## HfSSe (space group P3m1, trigonal), uniaxial [0001] strain of -4.5%
rev-vdW-DF2 results
wavenumber of the lowest-lying optical phonon at the Brillouin zone centre (negative if imaginary): 107.3 cm⁻¹

## intermetallic Ta$_{2}$MoLi (space group Fm-3m, cubic), same cell size and shape as Ta$_{2}$MoZn
PET-OMAD-S (machine-learned potential) results
wavenumber of the lowest-lying optical phonon at the Brillouin zone centre (negative if imaginary): 109.3 cm⁻¹

## ordered Si$_{0.125}$Ge$_{0.875}$ (space group Amm2, orthorhombic), uniaxial [010] strain of -1%
PBE results
wavenumber of the lowest-lying optical phonon at the Brillouin zone centre (negative if imaginary): 57.28 cm⁻¹

## ordered In$_{0.75}$Ga$_{0.25}$Sb (space group R3m, rhombohedral)
r²SCAN results
wavenumber of the lowest-lying optical phonon at the Brillouin zone centre (negative if imaginary): 30.05 cm⁻¹

## intermetallic Pd$_{3}$Au$_{2}$CoSn$_{2}$ (space group Pmm2, orthorhombic)
SevenNet-0 (machine-learned potential) results
remark: not the ground state
wavenumber of the lowest-lying optical phonon at the Brillouin zone centre (negative if imaginary): 15.46 cm⁻¹

## Ti$_{2}$NbCN$_{2}$ (space group Imm2, orthorhombic)
PET-MAD-S 1.6 (machine-learned potential) results
wavenumber of the lowest-lying optical phonon at the Brillouin zone centre (negative if imaginary): 165.0 cm⁻¹

## InGaPAs (space group R3m), -0.75% biaxial strain in the (0001) plane
LDA results
wavenumber of the lowest-lying optical phonon at the Brillouin zone centre (negative if imaginary): 53.61 cm⁻¹

## cubic RbCdF3 (space group Pm-3m)
r2SCAN+D4 results
wavenumber of the lowest-lying optical phonon at the Brillouin zone centre (negative if imaginary): 70.39 cm⁻¹
average high-frequency dielectric constant: 2.305
n$_{avg}$ (long-wavelength limit, mean over directions): 1.518
Δn (n$_{e}$ − n$_{o}$): 0.000

## ordered Ge$_{0.5}$Sn$_{0.5}$O$_{2}$ (space group Cmmm, orthorhombic), uniaxial [010] strain of -1.5%
SevenNet-l3i5 (machine-learned potential) results
wavenumber of the lowest-lying optical phonon at the Brillouin zone centre (negative if imaginary): 119.1 cm⁻¹

## Mg$_{5}$Zn$_{2}$O$_{7}$ (magnesium zinc oxide) (space group C2/m, monoclinic), uniaxially strained by +4.5% along [010], zero transverse strain
PBEsol results
wavenumber of the lowest-lying optical phonon at the Brillouin zone centre (negative if imaginary): 132.1 cm⁻¹
average high-frequency dielectric constant: 3.849
n$_{avg}$ (long-wavelength limit, mean over directions): 1.962

## Mn4O5 (space group Cmcm)
MACE-MPA-0 (machine-learned potential) results
remark: not the ground state
wavenumber of the lowest-lying optical phonon at the Brillouin zone centre (negative if imaginary): -181.6 cm⁻¹

## LiAlS$_{2}$ (lithium aluminum sulfide) (space group P3m1, trigonal)
WC results
wavenumber of the lowest-lying optical phonon at the Brillouin zone centre (negative if imaginary): 78.49 cm⁻¹

## Pb$_{6}$HgZnTe$_{8}$ (lead mercury zinc telluride) (space group P2/m, monoclinic)
SevenNet-l3i5 (machine-learned potential) results
wavenumber of the lowest-lying optical phonon at the Brillouin zone centre (negative if imaginary): -67.10 cm⁻¹

## InAlPSb (space group R3m, rhombohedral), uniaxial [11-20] strain of -1%
MACE-MPA-0+D3(BJ) (machine-learned potential) results
wavenumber of the lowest-lying optical phonon at the Brillouin zone centre (negative if imaginary): 49.03 cm⁻¹

## ordered AlP$_{0.25}$As$_{0.75}$ (space group Pmm2, orthorhombic)
PET-MAD-S 1.6+D3(BJ) (machine-learned potential) results
wavenumber of the lowest-lying optical phonon at the Brillouin zone centre (negative if imaginary): 88.80 cm⁻¹

## GaAl2As3 (space group P3m1)
PBE results
wavenumber of the lowest-lying optical phonon at the Brillouin zone centre (negative if imaginary): 60.45 cm⁻¹